Calculated properties

BaCaS2 in R-3m, rhombohedral was studied in DFT-r2SCAN, where its density equals 3.60 g/cc, its signed distance to the hull of all other phases (positive above) equals 55 meV/atom and its cohesive energy per atom equals 4.90 eV/atom.
Al2TiS4 in Pnma was studied in r2SCAN+rVV10, where its density equals 2.90 g/cc, its signed distance to the hull of all other phases (positive above) equals 76 meV/atom and its cohesive energy per atom equals 4.84 eV/atom.
Within r2SCAN+U+rVV10, CrRuSbO7 in C2221, orthorhombic (remark: the magnetic order is undecided) is found to have a largest site-resolved magnetic moment of 2.37 μ_B, a spontaneous magnetization of 0.02 T, an absolute spin polarisation at the Fermi level of 36 % and a lowest energy among non-FM spin configurations, referenced to FM of -33 meV per magnetic atom.
GaNbO3 in Fd-3m, cubic was studied in DFT-r2SCAN, where its calculated E_gap equals 0.64 eV.
SrNbO2 in I4/mmm, tetragonal was studied in DFT-r2SCAN, where its average volume per atom equals 15.2 Å3/atom.
Within r2SCAN+rVV10, Sr3Ge10 in R-3m, rhombohedral is found to have a density of 5.18 g/cc, a signed distance to the hull of all other phases (positive above) of 24 meV/atom, a cohesive energy per atom of 3.96 eV/atom and a density of states at the Fermi level of 0.06 per eV per atom.
Within DFT-HSE06, BaYNiO4 in Pnma, orthorhombic (remark: the magnetic order is undecided) is found to have a magnetic moment of 0.14 μB per atom.
BiFeO4 in I41md, tetragonal was studied in DFT-HSE06, where its magnetic moment equals 0.00 μB per atom.